Calculated properties

| Compound | Case | Theory | Remark | Result |
|---|---|---|---|---|
| SiO2(101) (α-cristobalite, single SiOH: 4.9 nm⁻²) | Cl atom (in BClHO; bonded to B) of the adsorbed product of the step O-BCl2* + H2O → O-BCl(OH)* + HCl (earlier: BCl3 binds at O-H and loses Cl as HCl), at a coverage of 0.61/nm² | HSE06 ΔSCF on r2SCAN+rVV10 geometries | not checked against measurements; the product may have lower forms | chemical shift ΔEb of the chlorine 2p3/2 binding energy relative to chlorine bonded to boron in BCl3 vapour -1.10 eV |
| clean (010) face of orthorhombic NiSi (Pnma, shortest axis b) | Cl atom (in Cl4Si2; bonded to Si, and to Si of the surface) of reacted Si2Cl6 (split into Cl4Si2 (on Ni and Si) and 2 × Cl (on Si)), at a coverage of 0.89/nm² | RPBE ΔSCF on r2SCAN+rVV10 geometries | not checked against measurements; the thin slab distorts; the surface is metastable, as it has a lower form; other products may be lower | Cl 2p3/2 core-level shift (CLS) from Cl bound to Si in gas-phase Si2Cl6 after conversion to the vacuum scale by adding the adsorbate-free surface's work function -2.32 eV |
| non-crystalline Si3N4 functionalized with NH2 at 4.3 groups/nm² and NH at 4.3 groups/nm² | Cl atom (bonded to Si; accepting 2 H bonds from N; one of 2 alike) of intact adsorbed SiCl4, at a coverage of 0.86/nm² | r2SCAN ΔSCF on r2SCAN+rVV10 geometries | not checked against measurements; one small patch, and a learned potential made the glass; the surface is metastable, as it has a lower form; a bond of the surface opens | chemical shift ΔEb of the chlorine 2p3/2 binding energy relative to chlorine bonded to silicon in SiCl4 vapour -4.74 eV; Cl 2p3/2 CLS in the initial-state approximation, relative to Cl bonded to Si in isolated SiCl4 molecules -3.20 eV; Cl 2p3/2 BE shift due to final-state effects, referenced to Cl bound to Si in SiCl4 vapor -1.54 eV |
| O(2×2)/Ru(0001) surface with hcp-site O at 1/4 ML coverage | Cl atom (bonded to 3 Ru of the surface) of adsorbed atomic Cl, at a coverage of 0.99/nm² | r2SCAN ΔSCF on r2SCAN+rVV10 geometries | not checked against measurements | Cl 2p3/2 core-level shift (CLS) from Cl bound to H in gas-phase HCl after conversion to the vacuum scale by adding the adsorbate-free surface's work function -3.49 eV; initial-state contribution to the Cl 2p3/2 core-level shift relative to Cl bonded to H in gas-phase HCl, with the work function of the adsorbate-free surface added 1.08 eV; final-state relaxation contribution to the Cl 2p3/2 chemical shift from chlorine bonded to hydrogen in the free HCl molecule, vacuum-referenced by adding the adsorbate-free surface's work function -4.57 eV |